compound; functional; valence offset (film less substrate) [eV]; conduction offset (film less substrate) [eV]
P4/mbm RbAlF4(001) on P21/c La2SiO5(100); r2SCAN+rVV10 with HSE06 band edges; -2.38; 1.04